Computed values

With r²SCAN, we obtain for Al at the (10-11)[1-210] symmetric tilt grain boundary of hcp Ru (solute replacing Ru at 1.9 Å from the GB plane, coverage of 1 atom per 0.66 nm²) (remark: this method missed its lab check) an energy of the segregated solute minus that of the solute on a substitutional site in bulk Ru of -0.13 eV.